- PtTeSe/PtSe₂ van der Waals heterostructure: r2SCAN+rVV10 E_bind 15.49 meV Å⁻², interlayer spacing 3.33 Å, potential step due to the interface dipole 0.108 eV
- fcc Co(110) on top of sillenite Bi₁₂SiO₂₀(110): r2SCAN+rVV10 (remark: this method failed a lab check: work of separation) ideal work of separation 1.53 J m-2
- GaAs with an a-Hf₀.₆Si₀.₄O₂ overlayer: dielectric-dependent PBE0 (remark: a learned potential made the glass; this method failed its lab check) calculated Eg,ins 7.374 eV
- NiGe/CdZnTe₂(001) contact: r²SCAN interfacial energy 1.19 J m-2
- cubic ZnS(100) on tetragonal ZrO₂(100): r2SCAN+rVV10 with HSE06 band edges valence band offset Ev(ZnS) − Ev(ZrO₂) 2.15 eV, conduction band offset Ec(ZnS) − Ec(ZrO₂) -0.14 eV
- V3Pd on AlGaN2(0001): r2SCAN with HSE06 band edges (remark: this method failed its lab check) n-type barrier height 0.80 eV, p-type barrier height 3.38 eV
- rutile RuO₂(110) on top of rhombohedral SrNiF₆(112̄0): r2SCAN+rVV10 shortest film–substrate distance 2.05 Å, interface dipole potential step ΔV -2.02 eV
- orthorhombic Si₂CN₄(100) on SiO₂(110) (I4̄2d): r2SCAN+rVV10 with HSE06 band edges valence band offset Ev(Si₂CN₄) − Ev(SiO₂) 2.17 eV, conduction band offset Ec(Si₂CN₄) − Ec(SiO₂) 0.11 eV
- cubic ScPtSb(110) on cubic ScNiBi(110): r2SCAN+rVV10 with HSE06 band edges valence band offset Ev(ScPtSb) − Ev(ScNiBi) 0.19 eV, conduction band offset Ec(ScPtSb) − Ec(ScNiBi) 0.76 eV
- β′-NbRu(101) on top of cubic ZrN(100): r2SCAN+rVV10 ideal work of separation 2.80 J m-2, shortest film–substrate distance 2.22 Å, ΔΦ (NbRu relative to ZrN) 2.35 eV
- orthorhombic Ti₉Se₂(100) on top of rhombohedral KDyS₂(0001): r2SCAN+rVV10 (remark: this method failed a lab check: work of separation) ideal work of separation 0.69 J m-2
- Cd(0001) on Al-ended Ti2AlC(0001) (211 MAX structure): r2SCAN+rVV10 ideal work of separation 1.39 J m-2, W_adh (upper limit 2 × metal surface energy) 0.92 J m-2, contact angle (CA) 0 deg, interfacial separation 2.48 Å
- tetragonal AlInP₂(112) [zincblende (110)] on tetragonal AlInAs₂(100) [zincblende (110)], fit 4: r2SCAN+rVV10 (remark: not checked against measurements) valence band offset Ev(AlInP₂) − Ev(AlInAs₂) -0.53 eV, conduction band offset Ec(AlInP₂) − Ec(AlInAs₂) 0.14 eV
- ErPt₂/BeTe(110) contact: r2SCAN with HSE06 band edges (remark: this method failed its lab check; 4f levels left out) n-type barrier height 1.60 eV, p-type barrier height 0.81 eV
- cubic In₂O₃(100) on monoclinic TiS₃(001): r2SCAN+rVV10 with HSE06 band edges valence band offset Ev(In₂O₃) − Ev(TiS₃) -2.13 eV, conduction band offset Ec(In₂O₃) − Ec(TiS₃) -0.62 eV
- R-3m Bi2Se3(0001) on Fd-3m Ge(111): r2SCAN+rVV10 shortest film–substrate distance 2.54 Å